First-principles data

crystal  space group  method  bulk modulus [GPa]
Al4PN3  P-43m  DFT-LDA  157
InHgNaBr₆  P312  DFT (PBEsol)  18
ordered Mg₀.₅Zn₀.₅Zr₃O  Fm3̄m  PBEsol+U  135
SnCaBeSiP₄  I4̄  DFT (PBEsol)  67
Al₃Lu₄N₇  R3m  PET-OMat-S (machine-learned potential)  195
ordered MgS₀.₂₅Te₀.₇₅  Pmn2₁  PET-OMat-S (machine-learned potential)  39
ordered Cd₀.₅Hg₀.₅S₀.₂₅Se₀.₂₅Te₀.₅  Amm2  DFT (PBEsol)  47
HfNi2As2  P-3m1  PET-OMat-S (machine-learned potential)  138
CsCl-type PdCa  -  r2SCAN meta-GGA  62
ordered ZrNbAl₀.₅Ga₀.₅  Cmcm  DFT (PBEsol)  137
ZnInYLa  F4̄3m  HSE06 hybrid DFT  55
ordered Mg₀.₈Zn₀.₂S₀.₄Te₀.₆  Imm2  DFT (PBEsol)  46
Ta₂Nb  Fd3̄m  PET-MAD-S 1.6 (machine-learned potential)  153
In₂Ag₃NiAu₂  C222  SevenNet-0 (machine-learned potential)  97
WZrHfC₂  R3m  DFT (PBEsol)  231
V4AuAlC2  P-6m2  PET-OMat-S (machine-learned potential)  168
CoNi5Al2  I4/mmm  DFT (PBEsol)  203
Cs4Ca4SbPAs2  I4mm  PET-MAD-S 1.6 (machine-learned potential)  20
GaTi₄SiC₂  P6̄m2  PET-OMat-S (machine-learned potential)  144
Sc6BCSn2  Fm-3m  DFT (PBEsol)  99
Ti3Ni2Ga  P4/mmm  DFT (PBEsol)  149
AgAuMg₂  P4/mmm  PET-OMAD-S (machine-learned potential)  77
RhKO₂  P3̄m1  MACE-MPA-0 (machine-learned potential)  100
Cs2K2BeAs2  R-3m  DFT (PBEsol)  15